Simulation summary

InSbTeO6 [P312, trigonal] was studied in DFT-LDA, where its directional harmonic mean hole mass ⟨1/mh*⟩⁻¹ equals 0.768 m0. Within HSE06 hybrid DFT, YLaInSn [F-43m] is found to have an E_f of -0.64 eV per atom. Within DFT (PBEsol), SnGe [P3m1] (+0.75% biaxial strain in the (11-20) plane) is found to have a wavenumber of the lowest-lying optical phonon at the Brillouin zone centre (negative if imaginary) of 34.13 cm⁻¹. Within r2SCAN meta-GGA, RuRh2Ga3 [P4/mmm, tetragonal] is found to have an E_f of -0.63 eV per atom.